DFT results

Calculations on vacancy-assisted diffusion of substitutional Ag on Ru sites in Ru (path: the lowest for long-range travel) with RPBE (remark: a rival form or path lies close; the same calculation in PBEsol missed its lab check) yield a minimum eigenvalue of ΔP$_{ij}$ = P$_{ij}$(saddle) − ⟨P$_{ij}$(ground state)⟩, averaged over orientations, P being the elastic dipole tensor (positive for expansion) of -0.4 eV, a middle eigenvalue of ΔP = P$_{saddle}$ − ⟨P$_{ground}$ state⟩, with ⟨ ⟩ the average over orientations (positive for lattice expansion) of 2.3 eV and a highest principal value of the activation elastic dipole tensor (saddle point minus orientation-averaged ground state, positive for expansion) of 13.3 eV.
With a collision-limit estimate on PBE0-D3(BJ), we obtain for the gas-phase reaction BiMe2(SMe) → BiMe2 + SMe (remark: not checked against measurements) an upper bound on log10(k∞/s⁻¹) at 200 °C of -6.3, an upper bound on log10(k∞/s⁻¹) at 300 °C of -2.0 and an upper bound on log10(k∞/s⁻¹) at 400 °C of 1.0.
Calculations on a C atom (in C2H6GaO3; bonded to 2 H, O and Ga) of the adsorbed product of the step O-GaMe2* + O3 → O-GaMe(CH2-OOOH)* (earlier: GaMe3 binds at O-H and loses Me as CH4) on α-cristobalite SiO2(101) with 4.9 single silanols per nm² (coverage 0.61 per nm²) with r2SCAN on r2SCAN+rVV10 geometries (remark: the product may have lower forms) yield a Bader effective charge of carbon in the ground state of 0.07 e, a net Bader charge of the core-ionized carbon atom, core-hole charge included of -0.69 e and an increase in the adsorbate's Bader electron population with the core hole (an overestimate of the charge transfer) of 0.12.
Calculations on the second transition state in the aqueous cleavage of the Ge-Si bond of Ge(SiH3)(OH)2-SiH3 (a cluster model of SiGe) by HF2⁻ with NH4⁺ (3 further explicit waters, etchant at 1 mol/L, its parts already together, associative path; at this point: Ge-Si breaks) with B3LYP-D4/C-PCM yield an interatomic distance r(Ge-Si) for the bond to the departing group of 3.645 angstrom and an absolute value of the imaginary frequency of 54 cm⁻¹.
With a collision-limit estimate on ωB97M-V//PBE0-D3(BJ), we obtain for the gas-phase reaction As(CF3)Cl2 → AsCl2 + CF3 (remark: not checked against measurements) an upper bound on log10(k∞/s⁻¹) at 200 °C of -7.1, an upper bound on log10(k∞/s⁻¹) at 300 °C of -2.5 and an upper bound on log10(k∞/s⁻¹) at 400 °C of 0.6.
With DFT-r2SCAN, we obtain for an In atom (bonded to 5 O and 1 H; to 5 O without the defect; 1.99 Å from the defect) at an O vacancy holding one H (charge -1; as H on metal; the missing O was bonded to 3 In and 1 Zn; nearest metals In at 1.8 Å, In at 2.0 Å, Zn at 2.1 Å, In at 3.2 Å and In at 3.4 Å) in amorphous indium-zinc oxide (2:1 In:Zn) (remark: not checked against measurements; a learned potential made the glass; it may ionize in a larger cell; metals trap two of the electrons, and in HSE06 such forms are almost never as stable as charge +1; includes a lasting rearrangement of the glass; without the cell's charged background, about 0.2 eV higher per unit of positive charge; with the core hole its sign may differ) an In 1s XPS binding energy shift (initial-state approximation) referenced to the mean of all In sites in the defect-free film of 0.01 eV and an In 1s BE shift (initial state only, same atom, defective minus pristine) of 0.09 eV.
With CCSD(T)//ωB97X-D3(BJ), we obtain for the Fe⁺ + NO + 2e⁻ product channel in the electron ionization of gas-phase Fe(NO) (remark: not checked against measurements; a ground state's spin is unsure) a thermochemical onset at 0 K of 8.72 eV.
With r2SCAN on r2SCAN+rVV10 geometries, we obtain for an O atom (in a molecule with no bond to the surface; bonded to C; accepting an H bond from N) of intact adsorbed HCOOH on Si$_{3}$N$_{4}$ (amorphous, 4.3 NH$_{2}$ + 4.3 NH per nm²) (adsorbate coverage of 0.86 per nm²) (remark: one small patch, and a learned potential made the glass; the surface is metastable, as it has a lower form) a Bader effective charge of oxygen in the ground state of -1.22 e.
With r2SCAN+rVV10//rev-vdW-DF2, we obtain for H loss from cyclo[CH$_{2}$CH$_{2}$CHCHCH$_{2}$CHCHCH]* to the surface, giving cyclo[CH$_{2}$CHCHCHCH$_{2}$CHCHCH]* + H*, on Rh(111) (remark: not checked against measurements; the slab's lower magnetic state isn't used) an energy of reaction with all species adsorbed separately of -0.50 eV.
With LC-ωPBE-D3(BJ)/SMD//B3LYP-D4, we obtain for hydrolytic cleavage of the indium–nitrogen bond of the InN model compound In(OH)$_{2}$(H$_{2}$O)-NH$_{2}$ by H2O in an aqueous medium (hydrolysis pathway, in pure water, 3 extra water molecules treated explicitly) (remark: this method missed its lab check; the metal has fewer neighbors than in many solids, so may react far more easily than its film; the metal may hold too few waters; ωB97M-V's barriers on metals are below measured ones) an effective activation Gibbs energy at 25 °C (maximum rise above the lowest preceding minimum, reactants included) of 42.7 kJ/mol and a log₁₀(k$_{TST}$/s⁻¹) per bond (pure H₂O, 25 °C) of 5.3.
Calculations on SiH$_{3}$CH$_{3}$* dissociation to SiH$_{2}$CH$_{3}$* + H* over the Ru/Si-terminated CsCl-type RuSi(110) slab with harmonic transition-state theory on RPBE//rev-vdW-DF2 (remark: it probably has a faster way to split) yield a log10 k$_{fwd}$ (s⁻¹) at 200 °C of 9.5, a log10 k$_{fwd}$ (s⁻¹) at 300 °C of 10.2, a log10 k$_{fwd}$ (s⁻¹) at 400 °C of 10.7, a 300 °C reverse rate constant per site at unit coverages, log10(k/s⁻¹) of 10.1 and a common logarithm of the reaction probability per molecule striking the surface from the gas at 300 °C of 0.0.
Calculations on aqueous-phase scission of the germanium–oxygen bond in Ge(OH)F$_{2}$-OGe(OH)$_{3}$ (a molecular model for GeO$_{2}$) by HCl (extra explicit H2O: 3, etchant: 1 mol/L, preassociated, mechanism: associative) with LC-ωPBE-D3(BJ)/SMD//B3LYP-D4 (remark: this method missed its lab check; the change with temperature is unreliable) yield a decadic logarithm of the Eyring–Polanyi rate per bond in s⁻¹ at 80 °C with the pre-formed etchant complex at 1 mol dm⁻³ of 8.5.
With DFT-r2SCAN, we obtain for Sn on Ta's site in amorphous Cu50Ta50 (mean over sites) (remark: not checked against measurements; a learned potential made the glass; only 2 sites gave a value; sites were chosen for an easy hop of the host's atom) a vacancy binding energy, E$_{b}$, with a neighbouring Ta vacancy (positive if attractive) of 0.36 eV and a migration energy for exchange with a neighbouring Ta vacancy of 0.27 eV.
Calculations on an In atom (bonded to 6 O; 3.30 Å from the defect) at an O vacancy holding two H (charge 0; as two H on metals; the missing O was bonded to 1 In and 2 Ga; nearest metals Ga at 1.8 Å, In at 2.1 Å, Ga at 2.9 Å, Ga at 3.0 Å and Ga at 3.3 Å) in amorphous In-Ga oxide (In:Ga = 1:1) with LAK on r2SCAN geometries (remark: such values missed their lab check, which had only other elements; a learned potential made the glass; includes a lasting rearrangement of the glass) yield a nuclear quadrupole interaction constant C_Q(¹¹⁵In) of 275 MHz.
Calculations on the gas-phase dissociative ionization e⁻ + ZnCl2(OH2) → ZnCl2⁺ + H2O + 2 e⁻ with ωB97M-V//ωB97X-D3(BJ) (remark: not checked against measurements) yield a thermochemical onset at 0 K of 12.28 eV.
With PBEsol + Landauer transport, we obtain for C at the Σ9 (111)/(-1-15)[1-10] asymmetric tilt grain boundary in fcc Cu (at interstitial sites, 3.01 atoms nm⁻² of solute) (remark: the same calculation in r2SCAN missed its lab check on pure metals' clean boundaries; a lower structure may exist; may not be converged) an added area-specific resistance vs. the undoped boundary of 0.227 fΩ m², a resistance-area product of 0.371 fΩ m², a ⟨R⟩ for electrons impinging from the (111) grain of 28.8 %, a ⟨R⟩ for electrons impinging from the (-1-15) grain of 30.0 % and a specific Landauer conductance (per unit area) of 0.7930 ×10¹⁵ S/m².